Relaxed structures from a DFT study of these cases:
- H2 adsorbed on a full inhibitor layer of pyridine (bound by pyridine → C5H4N* + ½ H2; 4.6 per nm²) on bare Mo(110)
- the reaction C5H4N* + H2 → pyridine + H* at a full inhibitor layer of pyridine (bound by pyridine → C5H4N* + ½ H2; 4.6 per nm²) on bare Mo(110)

They can include metastable forms and reference structures, such as a clean host or a free molecule. Learned potentials proposed many of the starting structures, and made any amorphous part.

A slab (C35H30Mo88N7), relaxed in r2SCAN+rVV10 with the first 44 atoms held:
160
Lattice="12.9631 0 0 -6.1003 11.8623 0 0 0 27.5" pbc="T T F"
Mo 6.482 0 6
Mo 9.15 0.539 6
Mo 11.819 1.078 6
Mo 1.525 1.618 6
Mo 4.194 2.157 6
Mo 6.863 2.696 6
Mo 9.532 3.235 6
Mo -0.762 3.774 6
Mo 1.906 4.314 6
Mo 4.575 4.853 6
Mo 7.244 5.392 6
Mo -3.05 5.931 6
Mo -0.381 6.47 6
Mo 2.288 7.01 6
Mo 4.957 7.549 6
Mo 7.625 8.088 6
Mo -2.669 8.627 6
Mo 0 9.166 6
Mo 2.669 9.706 6
Mo 5.338 10.245 6
Mo -4.957 10.784 6
Mo -2.288 11.323 6
Mo 0 0 8.223
Mo 2.669 0.539 8.223
Mo 5.338 1.078 8.223
Mo 8.007 1.618 8.223
Mo 10.676 2.157 8.223
Mo 0.381 2.696 8.223
Mo 3.05 3.235 8.223
Mo 5.719 3.774 8.223
Mo 8.388 4.314 8.223
Mo -1.906 4.853 8.223
Mo 0.763 5.392 8.223
Mo 3.431 5.931 8.223
Mo 6.1 6.47 8.223
Mo 8.769 7.01 8.223
Mo -1.525 7.549 8.223
Mo 1.144 8.088 8.223
Mo 3.813 8.627 8.223
Mo 6.482 9.166 8.223
Mo -3.813 9.706 8.223
Mo -1.144 10.245 8.223
Mo 1.525 10.784 8.223
Mo 4.194 11.323 8.223
Mo 6.447 0.006 10.42
Mo 11.806 1.112 10.446
Mo -0.774 3.77 10.375
Mo 4.558 4.84 10.434
Mo 9.89 5.956 10.44
Mo 4.975 7.53 10.433
Mo 7.606 8.117 10.437
Mo -2.642 8.614 10.443
Mo 2.678 9.69 10.449
Mo 9.144 0.536 10.478
Mo 1.537 1.597 10.495
Mo 4.148 2.148 10.463
Mo 6.874 2.698 10.455
Mo 9.539 3.266 10.479
Mo 1.87 4.289 10.487
Mo 7.255 5.399 10.464
Mo -0.381 6.474 10.481
Mo 2.291 7.003 10.456
Mo 0.024 9.177 10.491
Mo 5.338 10.262 10.481
Mo -4.947 10.795 10.47
Mo -2.288 11.295 10.469
Mo 5.333 1.069 12.575
Mo 8.01 1.618 12.639
Mo 10.702 2.152 12.628
Mo 5.726 3.762 12.6
Mo -1.858 4.863 12.636
Mo 0.8 5.399 12.629
Mo 3.432 5.866 12.573
Mo 6.051 6.472 12.551
Mo 8.79 7.004 12.595
Mo -1.512 7.604 12.63
Mo 3.8 8.635 12.587
Mo 6.492 9.114 12.62
Mo -3.816 9.689 12.599
Mo 4.217 11.317 12.641
Mo 0.354 2.645 12.738
Mo 3.16 3.24 12.673
Mo 8.33 4.341 12.686
Mo 1.173 7.996 12.682
Mo -1.104 10.211 12.657
Mo 1.537 10.85 12.667
Mo 6.783 11.807 12.661
Mo 2.647 0.525 12.789
H 7.249 3.296 13.792
N -0.229 4.222 14.247
C -2.693 6.114 14.193
C 2.865 10.079 14.218
C 7.538 10.497 14.209
C 6.71 0.519 14.267
C -1.379 3.36 14.254
N 0.032 11.067 14.333
C 1.338 1.802 14.44
N 8.947 5.632 14.36
N 2.409 8.732 14.358
N -4.058 10.889 14.375
N 2.687 2.145 14.476
H -1.056 7.118 15.199
H 5.912 9.404 15.153
C 6.958 9.693 15.242
C -2.096 6.806 15.291
C 3.506 10.687 15.343
H 3.768 11.742 15.274
H 1.2 5.234 15.373
C 7.068 1.119 15.517
H 7.443 2.137 15.499
H 4.475 2.303 15.524
H 10.059 2.53 15.528
C 10.965 3.128 15.527
C 0.28 4.666 15.459
C 2.671 8.068 15.534
H -0.457 9.42 15.503
C -3.407 10.577 15.538
C 3.426 2.042 15.625
H 7.298 5.422 15.612
C 8.299 5.828 15.552
H 2.302 7.05 15.57
C -0.05 10.424 15.552
H -2.406 10.977 15.625
H -0.284 1.05 15.66
C 0.757 1.348 15.663
H 4.908 5.149 15.867
C 7.649 9.386 16.389
C -2.765 6.971 16.478
C -3.996 9.865 16.548
C 3.741 9.991 16.501
C -0.32 4.419 16.648
C 8.89 6.46 16.611
C 3.313 8.647 16.593
C 6.924 0.469 16.712
C -1.512 3.647 16.689
C 0.317 11.008 16.724
C 1.487 1.31 16.82
C 2.859 1.663 16.805
H 2.741 4.522 16.887
C 4.695 5.412 16.903
H 7.17 8.8 17.164
H -2.277 7.457 17.315
H 4.234 10.469 17.34
C 3.468 5.076 17.467
H 8.325 6.551 17.529
H 3.47 8.067 17.493
H -3.438 9.688 17.458
H 7.188 0.964 17.64
H 10.942 3.473 17.629
H 0.123 4.817 17.553
N 5.653 6.065 17.566
H 0.216 10.451 17.647
H 1.02 0.988 17.744
H 3.466 1.615 17.7
C 3.218 5.444 18.781
C 5.398 6.412 18.829
H 2.275 5.196 19.255
H 6.192 6.944 19.348
C 4.203 6.133 19.479
H 4.053 6.444 20.506
